clean Si-Co-Si trilayer-terminated CoSi<sub>2</sub>(111), surface Co atom (bonded to 7 Si, and to Cl of the adsorbate; 0.5 Å below the adsorbate-free surface's top heavy atom; one of 2 alike) beside reacted Cl2 (split into 2 × Cl (on Co and Si)), adsorbate coverage of 0.91 per nm² by r2SCAN on r2SCAN+rVV10 geometries (remark: other products may be lower) → net Bader charge of the cobalt atom in the ground state -0.78 e, final-state partial charge on Co from Bader analysis, including the charge of the core hole -0.54 e
clean (0001) surface of cobalt, surface Co atom (bonded to 9 Co, and to 2 F of the adsorbate; 0.1 Å above the adsorbate-free surface's top heavy atom) beside reacted F2 (split into 2 × F (on Co)), adsorbate coverage of 1.19 per nm² by r2SCAN on r2SCAN+rVV10 geometries (remark: other products may be lower) → net Bader charge of the cobalt atom in the ground state 0.37 e, final-state partial charge on Co from Bader analysis, including the charge of the core hole 0.20 e, on-site spin magnetic moment μ<sub>s</sub> of Co (ground state, no core hole) 2.03 Bohr magnetons, m<sub>spin</sub> at the Co site (core hole present) 0.68 Bohr magnetons